{"formula": "hexagonal La2O3", "case": "Ti incorporated on the La sublattice, charge 0, spin 1/2, about Cs symmetry, nucleus: La with 7 O at 2.37 to 2.79 Å, 3.95 Å from the atom with the most spin, mean of 2 alike", "xc": "r²SCAN on HSE06 geometries", "integrated spin magnetization in the atom's Voronoi volume [electrons]": 0.005}
{"formula": "diamond-cubic Ge", "case": "Sb–vacancy pair, at the measured lattice, charge 0, spin 1/2, about Cs symmetry, nucleus: Ge with 3 Ge at 2.47 Å, with the most spin", "xc": "PBEsol on HSE06 geometries", "remark": "another electronic state than HSE06's", "integrated spin magnetization in the atom's Voronoi volume [electrons]": 0.019}
{"formula": "monoclinic HfO2", "sg": "P21/c, No. 14", "case": "complex of Nb incorporated on the Hf sublattice and C incorporated on the O sublattice, charge -2, spin 1/2, on the O site with 4 Hf at a mean 2.20 Å, about C1 symmetry, nucleus: Hf with 6 O at 2.08 to 2.29 Å and 1 C at 2.17 Å, 3.88 Å from the atom with the most spin", "xc": "r²SCAN on HSE06 geometries", "integrated spin magnetization in the atom's Voronoi volume [electrons]": 0.019}
{"formula": "rutile SnO2", "sg": "P42/mnm", "case": "In on Sn's site, charge +1, spin 1, about C2v symmetry, nucleus: Sn with 6 O at 2.05 to 2.08 Å, 4.79 Å from the atom with the most spin, mean of 4 alike", "xc": "DD-PBE0 on HSE06 geometries", "integrated spin magnetization in the atom's Voronoi volume [electrons]": 0.000}
{"formula": "4H-SiC", "case": "Au incorporated on the Si sublattice, 4H polytype, charge +1, spin 1, on the hexagonal site of Si, about Cs symmetry, nucleus: Au with 4 C at 2.09 to 2.14 Å, part of the defect, 2.14 Å from the atom with the most spin", "xc": "r²SCAN on HSE06 geometries", "remark": "the ground state is unsure", "integrated spin magnetization in the atom's Voronoi volume [electrons]": 0.380}
{"formula": "beta-Si3N4", "sg": "P63/m", "case": "Os on Si's site, charge +2, spin 1, about Cs symmetry, nucleus: Os with 4 N at 1.81 to 1.89 Å, part of the defect and with the most spin", "xc": "DD-PBE0 on HSE06 geometries", "remark": "the ground state is unsure", "integrated spin magnetization in the atom's Voronoi volume [electrons]": 1.046}
{"formula": "zinc blende Si0.5Ge0.5", "sg": "F-43m, No. 216", "case": "complex of an interstitial F atom and B incorporated on the Si sublattice, an ordered alloy, charge -1, spin 1/2, about C3v symmetry, nucleus: Si with 4 Ge at 2.36 to 2.40 Å, 2.36 Å from the atom with the most spin, mean of 3 alike", "xc": "hybrid DFT (HSE06)", "remark": "this charge is never the stable one; probably depends on the cell's size", "integrated spin magnetization in the atom's Voronoi volume [electrons]": 0.042, "s-projected spin magnetization within the atom's PAW sphere [electrons]": 0.008, "p-orbital spin population in the atom's PAW sphere [electrons]": 0.005, "d-orbital spin population in the atom's PAW sphere [electrons]": 0.003}
{"formula": "c-Si", "case": "complex of a substitutional S dopant and a substitutional Ge dopant, charge +1, spin 1/2, about C3v symmetry, nucleus: Si with 4 Si at 2.35 to 2.36 Å, 7.97 Å from the atom with the most spin, mean of 3 alike", "xc": "DD-PBE0 on HSE06 geometries", "integrated spin magnetization in the atom's Voronoi volume [electrons]": 0.008}
{"formula": "cubic GaP", "case": "complex of a Ga vacancy and Si incorporated on the Ga sublattice, charge +1, spin 3/2, about Cs symmetry, nucleus: P with 4 Ga at 2.36 to 2.37 Å, 3.79 Å from the atom with the most spin", "xc": "DD-PBE0 on HSE06 geometries", "remark": "the ground state is unsure", "integrated spin magnetization in the atom's Voronoi volume [electrons]": 0.050}
{"formula": "MgO", "sg": "Fm-3m, No. 225", "case": "Hf incorporated on the Mg sublattice, charge 0, spin 1, about C2h symmetry, nucleus: Hf with 6 O at 2.19 to 2.22 Å, part of the defect and with the most spin", "xc": "r²SCAN on HSE06 geometries", "integrated spin magnetization in the atom's Voronoi volume [electrons]": 1.066}
{"formula": "ZB GaAs", "case": "Ir incorporated on the Ga sublattice, charge +1, spin 1/2, about C3v symmetry, nucleus: Ga with 4 As at 2.45 to 2.46 Å, 7.97 Å from the atom with the most spin, mean of 3 alike", "xc": "hybrid DFT (HSE06)", "remark": "sensitive to the k-mesh", "integrated spin magnetization in the atom's Voronoi volume [electrons]": 0.005, "s-projected spin magnetization within the atom's PAW sphere [electrons]": 0.001, "p-orbital spin population in the atom's PAW sphere [electrons]": 0.003}
{"formula": "wurtzite GaN", "sg": "P63mc", "case": "Ir on Ga's site, charge 0, spin 1, about Cs symmetry, nucleus: Ir with 4 N at 2.02 to 2.13 Å, part of the defect and with the most spin", "xc": "r²SCAN on HSE06 geometries", "integrated spin magnetization in the atom's Voronoi volume [electrons]": 1.196}
{"formula": "zircon (ZrSiO4)", "case": "P incorporated on the Si sublattice, charge 0, spin 1/2, about Cs symmetry, nucleus: O with 1 Si at 1.61 Å and 2 Zr at 2.19 to 2.21 Å, 2.21 Å from the atom with the most spin, mean of 2 alike", "xc": "r²SCAN on HSE06 geometries", "remark": "this charge is never the stable one", "integrated spin magnetization in the atom's Voronoi volume [electrons]": 0.031}
{"formula": "tetragonal SrTiO3", "case": "Ag incorporated on the Ti sublattice, charge -1, spin 1, about C1 symmetry, nucleus: Ti with 6 O at 1.88 to 2.04 Å, 3.94 Å from the atom with the most spin", "xc": "hybrid DFT (HSE06)", "remark": "some of the distortion may be the host's own", "integrated spin magnetization in the atom's Voronoi volume [electrons]": 0.018, "s-projected spin magnetization within the atom's PAW sphere [electrons]": 0.003, "p-orbital spin population in the atom's PAW sphere [electrons]": 0.008, "d-orbital spin population in the atom's PAW sphere [electrons]": 0.016}
{"formula": "bixbyite In2O3", "sg": "Ia-3, No. 206", "case": "complex of Mo incorporated on the In sublattice and Ga incorporated on the In sublattice, charge +1, spin 1, on the In site with 6 O at a mean 2.18 Å and the In site with 6 O at a mean 2.19 Å, about C1 symmetry, nucleus: Mo with 6 O at 2.00 to 2.17 Å, part of the defect and with the most spin", "xc": "r²SCAN on HSE06 geometries", "integrated spin magnetization in the atom's Voronoi volume [electrons]": 1.588}
{"formula": "C", "sg": "Fd-3m, No. 227", "case": "substitutional Ru dopant, charge -1, spin 1/2, about C3v symmetry, nucleus: Ru with 12 C at 1.81 to 2.58 Å, part of the defect and with the most spin", "xc": "r²SCAN on HSE06 geometries", "integrated spin magnetization in the atom's Voronoi volume [electrons]": 0.264}
{"formula": "HfSiO4", "sg": "I41/amd, No. 141", "case": "complex of P incorporated on the Si sublattice and La incorporated on the Hf sublattice, charge +1, spin 1/2, about C2v symmetry, nucleus: Si with 4 O at 1.61 to 1.62 Å, 4.18 Å from the atom with the most spin, mean of 2 alike", "xc": "hybrid DFT (HSE06)", "integrated spin magnetization in the atom's Voronoi volume [electrons]": -0.004, "s-projected spin magnetization within the atom's PAW sphere [electrons]": -0.001, "p-orbital spin population in the atom's PAW sphere [electrons]": -0.002}
{"formula": "monoclinic ZrO2", "sg": "P21/c", "case": "vanadium (V, which isn't a vacancy) on Zr's site, charge -1, spin 1, about C1 symmetry, nucleus: V with 7 O at 2.02 to 2.33 Å, part of the defect and with the most spin", "xc": "DD-PBE0 on HSE06 geometries", "integrated spin magnetization in the atom's Voronoi volume [electrons]": 1.885}
{"formula": "monoclinic Ga2O3", "case": "complex of an O vacancy and Ca incorporated on the Ga sublattice, charge +2, spin 1/2, on the Ga site with 4 O at a mean 1.84 Å and the O site with 3 Ga at a mean 1.91 Å, about C1 symmetry, nucleus: Ga with 6 O at 1.92 to 2.08 Å, 2.06 Å from the atom with the most spin", "xc": "hybrid DFT (HSE06)", "integrated spin magnetization in the atom's Voronoi volume [electrons]": -0.006, "s-projected spin magnetization within the atom's PAW sphere [electrons]": -0.003, "p-orbital spin population in the atom's PAW sphere [electrons]": -0.006}
{"formula": "ordered Hf0.5Zr0.5O2", "sg": "Pc, No. 7", "case": "complex of W incorporated on the Hf sublattice and Si incorporated on the Hf sublattice, polar orthorhombic phase, Hf and Zr in alternate (001) planes, charge -1, spin 3/2, about C1 symmetry, nucleus: W with 6 O at 2.06 to 2.18 Å, part of the defect and with the most spin", "xc": "DD-PBE0 on HSE06 geometries", "integrated spin magnetization in the atom's Voronoi volume [electrons]": 2.173}
{"formula": "zinc blende InP", "sg": "F-43m, No. 216", "case": "complex of an In vacancy and O incorporated on the P sublattice, charge -1, spin 1/2, about Cs symmetry, nucleus: P with 3 In at 2.51 to 2.53 Å, 3.98 Å from the atom with the most spin, mean of 2 alike", "xc": "PBEsol on HSE06 geometries", "integrated spin magnetization in the atom's Voronoi volume [electrons]": 0.042}
{"formula": "C-type Y2O3", "case": "complex of an O interstitial and an interstitial H atom, charge 0, spin 1/2, about C1 symmetry, nucleus: Y with 6 O at 2.25 to 2.30 Å, 4.18 Å from the atom with the most spin", "xc": "DD-PBE0 on HSE06 geometries", "remark": "this charge is never the stable one", "integrated spin magnetization in the atom's Voronoi volume [electrons]": 0.004}
{"formula": "wurtzite AlN", "case": "complex of Zr incorporated on the Al sublattice and Hf incorporated on the Al sublattice, charge 0, spin 1, about Cs symmetry, nucleus: Al with 4 N at 1.86 to 1.90 Å, 3.2 Å from the atom with the most spin, mean of 2 alike", "xc": "DD-PBE0 on HSE06 geometries", "remark": "the ground state is unsure", "integrated spin magnetization in the atom's Voronoi volume [electrons]": 0.006}
{"formula": "α-Al2O3", "case": "interstitial Ta atom, charge +1, spin 1, about S6 symmetry, nucleus: Al with 6 O at 1.82 to 2.01 Å, 2.87 Å from the atom with the most spin, mean of 6 alike", "xc": "PBEsol on HSE06 geometries", "integrated spin magnetization in the atom's Voronoi volume [electrons]": 0.013}